Calculated properties

We ran r2SCAN ΔSCF on a Zn atom (neighbours O at 1.98, 1.99 and 2.01 Å; H at 1.61 Å; nearest metal Zn at 2.92 Å; 1.61 Å from the defect) at interstitial H (charge -1; as H on metal; nearest metals Zn at 1.6 Å, In at 2.0 Å, In at 2.7 Å, Zn at 2.7 Å and Zn at 2.8 Å) in amorphous indium zinc oxide with an atomic In:Zn ratio of 1:1 (remark: not checked against measurements; a learned potential made the glass; usually not the lowest form at this charge; includes a lasting rearrangement of the glass; without the cell's charged background, about 0.2 eV higher per unit of positive charge) and found that its Zn 2p core-level binding energy shift relative to the Zn average in the defect-free film is 0.31 eV.
We ran r2SCAN+rVV10 on wurtzite Al0.75Sc0.25N with Zr on 6.25% of the cation sites and compensating vacancies on 2.08% of the cation sites ((0001) film at 0% biaxial strain, one quasi-random Al32Sc12Zr3N48 cell, uniform polarization reversal through the layered hexagonal structure) (remark: not checked against measurements) and found that its polarisation switching barrier is 202.5 meV per formula unit, its total energy change on polarization reversal with the dopant configuration frozen is 9.7 meV per formula unit and its Psp (half the switching charge along c) is 101.6 μC cm⁻².
When an ordered monolayer of the carboxylic acid C19H38O2 (R-COOH → RCOO* + H*, R = octadecyl, H* on a surface anion) on bare (110) surface of RuO2 (1-molecule cell, 2.55 molecules/nm²) is calculated with BEEF-vdW on rev-vdW-DF2 geometries (remark: not checked against measurements; r2SCAN+rVV10's magnetism here may be an artefact; without spin, though the layer may be magnetic), the monolayer formation energy per molecule from the uncoated substrate and the vapor (negative values favorable) is -3.39 eV.
We ran PBEsol on r2SCAN geometries on one impact of a neutral 50 eV Ar atom on fluorinated m-HfO2(-111) (18.3 F/nm²) (incident along the normal, on a line that passes 1.88 Å from F 1.8 Å above the top and 1.18 Å from F 1.2 Å above the top, slab at 0 K, at the moment of the greatest force on the projectile) (remark: not checked against measurements; one trajectory, not a mean) and found that its potential energy relative to the slab at rest and the projectile at infinity is 17.54 eV.
When an Al atom (bonded to 3 H and N, and to 3 Ru of the surface) of intact adsorbed AlH3(NMe3) on Ru(0001) surface with a monolayer of hydrogen adsorbed at fcc hollow sites (adsorbed at an areal density of 0.99/nm²) is calculated with PBEsol ΔSCF on r2SCAN+rVV10 geometries (remark: not checked against measurements), the core-level Al 2p3/2 binding-energy shift (relative to Al bonded to 3 H and N in gaseous AlH3(NMe3), after adding the adsorbate-free surface's work function) is -0.33 eV.
When a complex of a substitutional carbon impurity at the nitrogen site and a nitrogen vacancy in cubic BN (charge -1, spin 1/2, about Cs symmetry, nucleus: B with 2 N at 1.53 to 1.54 Å and 1 C at 1.56 Å, 2.53 Å from the atom with the most spin) is calculated with r2SCAN on HSE06 geometries, the e²qQ/h for ¹¹B is 2.40 MHz and the integrated spin magnetization in the atom's Voronoi volume is 0.123 electrons.
When F-43m InAs containing 2.8×10²⁰ cm⁻³ of Hg_In defects (1.56% of In sites) (non-SOC calculation, ordered array of charge-neutral dopants, undoped r2SCAN+rVV10 cell parameters) is calculated with TASK on r2SCAN geometries (remark: not checked against measurements), the number of free holes per dopant atom is 1.
When neutral Si–Ge bond hydrolysis in SiF3–Ge(GeH3)3 (SiGe cluster model) in water (microsolvated by 3 additional waters, in pure water, associative channel) is calculated with ωB97M-V/SMD//B3LYP-D4 (remark: this method missed its lab check), the reactant-complex free energy at 25 °C, referenced to the free reactants is 23.4 kJ mol⁻¹, the G_rel of the Si–O bond-forming, H-transfer transition state TS1 (25 °C, zero at separated reactants) is 54.2 kJ mol⁻¹, the G_rel of the 1st intermediate (adduct, T = 25 °C, referenced to separated reactants) is 18.4 kJ mol⁻¹, the relative free energy of TS2 at 25 °C (Si-Ge cleavage, separated reactants taken as zero) is 75.2 kJ mol⁻¹, the ΔG of the second intermediate vs. separated reactants (bond broken, new group bound to the center, 25 °C) is 57.9 kJ mol⁻¹ and the G(product complex) − G(separated reactants) at 25 °C is -60.8 kJ mol⁻¹.
We ran RPBE at r2SCAN's lattice on a complex of a substitutional beryllium impurity at the silicon site and an interstitial fluorine atom in 4H-SiC (4H polytype, charge -1, C1 symmetry, local vibrational mode: the 2nd highest of 5) (remark: may lie within the host's longitudinal optical band) and found that its harmonic wavenumber is 975 1/cm.
When interstitial fluorine near the interface between Si4O5N2 and Si(001) (0.6 Å from interface 2 on the amorphous Si4O5N2 side, Fermi level at the Si VBM, F2 molecules as reference, 1 Si neighbours (q = +1), 1 Si neighbours (q = -1)) is calculated with r²SCAN (remark: one site in one model; includes a wider rearrangement of the stack; the defect moves or rebonds away from this site; not checked against measurements), the formation energy (q = -1) is -2.77 eV.
We ran r2SCAN on r2SCAN+rVV10 geometries on one CO2 molecule in borosilicate glass with an atomic ratio B:Si = 4:15 (modeled as Si30B8O72) (remark: not checked against measurements; the glass is a bond-switching model; in some cells a lower site may be missing) and found that its incorporation energy at the lowest-energy site (relative to the isolated gas species, negative if bound, median of 5 supercells) is -0.19 eV.
When an O vacancy with one H inside, in amorphous SnZnO (cation ratio Sn:Zn = 2:1) (per-site values, averaged) is calculated with r²SCAN (remark: a learned potential made the glass; not checked against measurements), the lowest single-jump barrier, M–H → M′–H, charge +1 is 1.85 eV.
When wurtzite ZnS with Mg on 41.7% of the cation sites (stress-free, one quasi-random Zn28Mg20S48 cell) is calculated with r2SCAN+rVV10 (remark: the same calculation in HSE06 missed its lab check), the calculated energy band gap (counting any defect levels) is 3.23 eV.
We ran HISS on N on O's site near the interface of amorphous HfO2 on amorphous InGaZn4O7 (0.2 Å into the amorphous InGaZn4O7 from interface 2, at a site bonded to 2 Hf + 1 Zn) (remark: one site in one model; the glass itself may hold the carrier; the same calculation in HSE06 missed its lab check) and found that its thermodynamic charge-state transition energy (+1/0) measured from the valence band top of amorphous InGaZn4O7 is 2.89 eV and its thermodynamic charge-state transition energy (0/-1) measured from the valence band top of amorphous InGaZn4O7 is 3.31 eV.
When the band of the Si-O stretch of O bonded to Mo and Si (mixed with the Mo-O stretch of O bonded to Mo and Si; one mode per cell) at the reacting site before the step O-H* + O-MoO2Cl* → (O)2MoO2* + HCl (earlier: MoO2Cl2 binds at O-H and loses Cl as HCl) on Si(100)-(2×1), with one OH and one H on each dimer, and every OH on the same side of the row (1.2 nm² cell) is calculated with rev-vdW-DF2, the average length of the stretching bonds is 1.716 Å.
When a surface O atom (bonded to 2 H and Zn; donating an H bond to Cl, donating an H bond to O; 0.7 Å above the adsorbate-free surface's top heavy atom) beside reacted SiHCl3 (split into Cl2HSi (on O) and Cl (on Zn)) on hydroxylated wurtzite ZnO(0001), with 5.6 bridging OH per nm² (coverage 0.92 per nm²) is calculated with r2SCAN on r2SCAN+rVV10 geometries (remark: the slab has an unscreened polarization field; other products may be lower), the ground-state Bader charge of O is -1.33 e and the final-state partial charge on O from Bader analysis, including the charge of the core hole is -1.09 e.
We ran LDA on a parallel bilayer of H-WTe2 on SnS2 in AbC BcB stacking (bottom-up stacking notation, uppercase anions, strained into a commensurate 1×1 cell) (remark: not checked against measurements; rough, as the gap is nearly or fully closed) and found that its energy relative to AbC AbA stacking is -17.53 meV per unit cell, its interlayer separation measured between the facing planes of atoms is 2.983 Å, its potential step ΔV (upper minus lower vacuum) is 280.4 mV, its interlayer shear phonon frequency with the layers treated as rigid is 22.2 1/cm and its rigid-layer breathing mode frequency is 32.4 1/cm.
When a shorted capacitor of polar (Pca21) Hf0.5Zr0.5O2 (001) between Ti-ended TiN(111) electrodes (8 cation planes thick, ordered alloy, rock-salt TiN strained to fit the film, abrupt single-domain model, polarization counted from cubic fluorite, with Al in place of the metal of the electrode's first plane at its top interface, polarized away from the top interface) is calculated with PBEsol on r2SCAN+rVV10 geometries (remark: not checked against measurements; the film became distorted at an interface), the Ez in the film (+z along the out-of-plane polarization) is -2.0 MV/cm.
When RhCl_ad on the RhAl(110) facet terminated by both Al and Rh and already bearing Al(CH3) at a surface density of 5.9 nm⁻² (surface cell area 1.01 nm²) is calculated with RPBE//rev-vdW-DF2 (remark: the same calculation in rev-vdW-DF2 missed its lab check on clean surfaces), the formation energy relative to Rh(s), HCl(g) and H2(g) is -0.86 eV and the change in adsorption energy relative to the clean surface (positive = weaker binding) is -0.89 eV.
We ran rev-vdW-DF2 on an ordered monolayer of the amine C12H27N (R-NH2 → RNH2*, R = dodecyl) on bare β-Ga2O3(010) (2.91 molecules per nm², 2 per cell) (remark: this kind of calculation missed its lab check; such changes were mostly too negative; includes a rearrangement of the surface) and found that its surface-dipole contribution to the work function change on coating (vacuum-level step, no band bending) is -1.87 eV.
When polar orthorhombic (Pca21) ZrO2 with Zn on 6.25% of the cation sites and Mo on 6.25% of the cation sites (stress-free, one quasi-random Zr28Zn2Mo2O64 cell, uniform polarization reversal through the tetragonal structure) is calculated with r²SCAN (remark: not checked against measurements; the tetragonal structure is distorted), the total energy change on polarization reversal with the dopant configuration frozen is -2.0 meV per formula unit and the Psp (half the switching charge along c) is 48.1 μC cm⁻².
When Ge-H bond cleavage in GeH2(SiH3)-H (a cluster model of SiGe) by F⁻ in aqueous solution (direct mechanism with no adduct intermediate, 3 additional explicit waters, etchant concentration 1 mol/L) is calculated with ωB97M-V/SMD//B3LYP-D4 (remark: this method missed its lab check), the electronic energy of the transition state relative to the separated reactants (Ge-F forms, Ge-O forms, Ge-H breaks and H transfer) is 124.6 kJ/mol.
We ran HISS on an N vacancy near the interface of amorphous Al2O3 on amorphous Si3N4 (5.2 Å into the amorphous Si3N4 from interface 2, at a site bonded to 3 Si, Fermi level at the VBM of amorphous Si3N4, against N2 molecules) (remark: one site in one model; not checked against measurements) and found that its formation energy (q = +2) is 1.69 eV, its formation energy (q = +1) is 2.37 eV, its formation energy (q = 0) is 5.37 eV, its formation energy (q = -1) is 8.10 eV and its formation energy (q = -2) is 11.92 eV.
We ran rev-vdW-DF2 on CH2C(CH)N on Al/Cu-terminated θ-CuAl2(101) and found that its Bader charge on the adsorbate (net) is -2.81 e, its change in work function due to adsorption of one adsorbate per 1.41 nm² is -0.24 eV and its largest harmonic frequency of the adsorbed species is 3056 1/cm.
When SiH3CH3* → CH3* + SiH3* on tetragonal MoSi2(112) (Si-terminated) with 5.6 I/nm² preadsorbed (surface cell area 1.24 nm²) is calculated with harmonic transition-state theory on r2SCAN+rVV10//rev-vdW-DF2 (remark: the same calculation in rev-vdW-DF2 missed its lab check on clean surfaces' barriers; the surface itself rearranges; the barrier may be far too high, as the path may not begin at the reactant's lowest pose; the layer rearranges into a higher form than its reference, and a lower one may exist; the search may have missed a lower arrangement of the layer), the log10(kf/s⁻¹) at 200 °C is -12.5, the log10(kf/s⁻¹) at 300 °C is -8.4, the log10(kf/s⁻¹) at 400 °C is -5.5 and the log10 of the reverse reaction rate per site in s⁻¹ at unit coverages and 300 °C is -4.1.
When zinc blende AlN with Mg on 12.5% of the cation sites and Ge on 12.5% of the cation sites (stress-free, one quasi-random Al36Mg6Ge6N48 cell) is calculated with r2SCAN+rVV10, the V per cation is 21.44 Å^3.
When a C dangling bond back-bonded to three Si atoms near the Al2O3/4H-SiC(0001) interface (0.9 Å into the 4H-SiC from interface 2, the C face, (000-1), of 4H-SiC against Al2O3, total charge 0, reaction: C-H → bare C + H in a nearby bond) is calculated with r²SCAN (remark: one path at one site in one model; may include a change elsewhere in the stack; the same calculation in HSE06 missed its lab check), the ΔE‡ (forward) is 3.06 eV, the reverse energy barrier is 0.69 eV and the reaction energy, ΔE is 2.37 eV.
When perovskite BaZrO3 with 1 Ca substituting for Zr and 1 O vacancy per 8 formula units (configuration: lowest-energy found, stress: none, space group: Pm) is calculated with HSE06 on r2SCAN+rVV10 geometries (remark: not checked against measurements), the calculated energy band gap is 4.15 eV.
We ran vdW-DF2 on SiMe3Cl adsorbed on bare Ag(111) (coverage 0.87 per nm², intact) (remark: the same calculation in r2SCAN+rVV10 missed its lab check) and found that its binding energy to the surface (negative if bound) is -0.37 eV.
When a complex of a substitutional magnesium impurity at the aluminum site and a substitutional silicon impurity at the aluminum site in theta-Al2O3 (S = 1/2 center of charge +1 and roughly C1 symmetry, on one Al site coordinated by 4 O at 1.77 Å on average and another by 6 O at 1.93 Å on average) is calculated with HSE06 (remark: HSE06, which gave the structure, may spread the hole too far), the total spin population on the Al atoms is -0.01 electrons, the total spin population on the Mg atoms is 0.00 electrons, the total spin population on the O atoms is 1.02 electrons and the total spin population on the Si atoms is 0.00 electrons.
When antipolar o-ZrO2 (Pbca) with 3.12% Zn cation substitution compensated by 1.56% vacancies on the O sublattice (in-plane lattice fixed to the polar phase's (111) plane at 0% biaxial strain, most stable orientation of this phase, one Zr31ZnO63 special quasirandom structure) is calculated with r²SCAN (remark: not checked against measurements), the minimum pseudocubic lattice parameter is 5.056 Å, the intermediate pseudocubic lattice constant is 5.108 Å and the longest pseudocubic lattice constant is 5.278 Å.
We ran r²SCAN on a complex of boron on a lattice site and a carbon vacancy in cubic diamond (C) (M_tot = 1 μ_B at q = -2, M_tot = 0 μ_B at q = -3) (remark: the pair isn't bound at some charges; an unsure charge correction; one charge would lose its carrier to a band; the carrier changes its orbital on the way; from an extrapolated curve; such barriers missed their lab check, and real ones can be far lower) and found that its ΔEb for electron capture, q = -2 (classical, from potential energy curves along the configuration coordinate) is 0.23 eV.